When 4H-SiC (started as P63mc) is calculated with PET-MAD-S 1.6 (machine-learned potential), the energy relative to the R3m phase is 1.97 meV atom⁻¹.